Simulation summary

compound & symmetry & case & method & result & measured \\
\hline
VHfZrNbO₈ & No. 82 & - & MACE-MPA-0 (machine-learned potential) & average volume per atom 11.2 Å3/atom & - \\
InGaP$_{2}$ & P4/mmm & - & DFT-PBE & E$_{form}$ 0.19 eV/atom & - \\
Ta$_{3}$MnS$_{6}$ & P6$_{3}$/mcm & - & DFT (LDA) & average volume per atom 15.6 Å3/atom & - \\
CsCl-type FeAl & - & -0.8% biaxial strain in the (001) plane & DFT-PBE & magnetic moment 0.35 μB per atom & - \\
GaAlN2 & P3m1 & +0.5% uniaxial strain along [1-100] & DFT-PBEsol & lattice parameter a 3.157 angstrom; unit-cell parameter c 5.091 angstrom; ρ 4.729 g cm⁻³; ⟨d$_{NN}$⟩ 1.910 angstrom; shortest Al–neighbor distance in the first coordination shell 1.899 angstrom; longest Al–X distance (X = first-shell neighbor) 1.909 angstrom & - \\
HfSiC$_{2}$ & P3m1 & +1% uniaxial strain along [0001] & DFT-PBEsol & average volume per atom 13.0 Å3/atom & - \\
ZrHf3Si2Ge2 & Pm & - & DFT (r2SCAN) & computed band gap 0.00 eV & - \\
RbBr & Fm-3m & on the lattice of RbI & GW (G0W0 from PBE) & computed min. direct gap 6.574 eV & unstrained RbBr (rocksalt, Fm-3m): band gap 7.4 eV \\
MoFeCo$_{2}$P$_{2}$ & P-62m & +1% uniaxial strain along [0001] & SevenNet-0 (machine-learned potential) & E$_{strained}$ − E$_{unstrained}$ 0.433 meV per atom; uniaxial stress σ (positive in tension) 1.198 GPa & - \\
BaSrZrTiO$_{6}$ & Pmm2 & -0.8% uniaxial strain along [001] & hybrid DFT (HSE06) & computed min. direct gap 3.928 eV & - \\
GaN & - & +1.2% biaxial strain in the (11-20) plane & DFT-PBEsol & E$_{strained}$ − E$_{unstrained}$ 3.797 meV per atom; average in-plane stress (σ$_{xx}$ + σ$_{yy}$)/2 (tensile > 0) 4.564 GPa & - \\
Sn$_{2}$GeSi$_{5}$ & P3m1 & - & r²SCAN+rVV10 & average volume per atom 23.7 Å3/atom & - \\